DFT results

[PBEsol on HSE06 geometries] anatase (TiO2), Y on the Ti site paired with Al on the Ti site, charge -1, spin 1/2, about Cs symmetry, nucleus: Ti with 6 O at 1.83 to 2.16 Å, 2.16 Å from the atom with the most spin (remark: this charge is never the stable one): isotropic part of the ⁴⁷Ti hyperfine tensor = 2.36 MHz, A_dip(⁴⁷Ti) (A∥ = A_iso + 2A_dip) = -0.09 MHz, quadrupole coupling constant eQV_zz/h for titanium-47 = 29.5 MHz, integrated spin magnetization in the atom's Voronoi volume = -0.018 electrons